Calculated properties

surface reaction N2H4(ads) → 2 NH2(ads) on Ru(0001) with C2H5 preadsorbed at a coverage of 5.9 nm⁻², 1.02 nm² cell / harmonic transition-state theory on optB88-vdW//rev-vdW-DF2 (remark: the same calculation in rev-vdW-DF2 missed its lab check on clean surfaces' barriers; any barrier to entering the layer is left out) / log10 of the reaction probability per collision from the gas (300 °C, if the layer doesn't block it): -2.2
reaction IrCp(CO)2* → Ir(cyclo[CCHCHCHCH])(CO)2* + H* on Ir(111) precovered with 1.2 (Cp) per nm², 1.61 nm² cell / harmonic transition-state theory on r2SCAN+rVV10//rev-vdW-DF2 (remark: the same calculation in rev-vdW-DF2 missed its lab check on clean surfaces' barriers; may be too fast, as any rise to the separated fragments isn't counted) / log10 of the reaction probability per collision from the gas (300 °C, if the layer doesn't block it): 0.0
elimination of one (CH3)3CN ligand from surface-bound Mo((CH3)3CN)2(N(CH3)2)2, leaving Mo((CH3)3CN)(N(CH3)2)2* and (CH3)3CN* on Mo(110) with a 14.3 Al/nm² precoverage, 1.75 nm² cell / harmonic transition-state theory on RPBE//rev-vdW-DF2 (remark: the saddle has no imaginary mode on a rigid slab; may be too fast, as any rise to the separated fragments isn't counted) / log10 of the reaction probability per collision from the gas (300 °C): -28.2
the reaction Rh(hfac)(CO)2* → Rh(CO)2* + hfac* on Rh(111) precovered with 7.6 O per nm², 1.57 nm² cell, hfac: hexafluoroacetylacetonate / harmonic transition-state theory on optB88-vdW//rev-vdW-DF2 (remark: the same calculation in rev-vdW-DF2 missed its lab check on clean surfaces' barriers; the layer has a lower arrangement that the search missed; the barrier may be too high, as the path starts above the reactants' lowest state; the layer rearranges into a higher form than its reference, and a lower one may exist; the search may have missed a lower arrangement of the layer; may be too fast, as any rise to the separated fragments isn't counted) / log10 of the reaction probability per collision from the gas (300 °C, if the layer doesn't block it): -11.1
Cl loss from MoOCl4* to give MoOCl3* and Cl* on the Si-terminated (110) facet of Mo3Si already carrying 8.9 Si adatoms per nm², 1.35 nm² cell / harmonic transition-state theory on RPBE//rev-vdW-DF2 (remark: no saddle, as the path falls straight to the products; may be too fast, as any rise to the separated fragments isn't counted) / log10 of the reaction probability per collision from the gas (300 °C): 0.0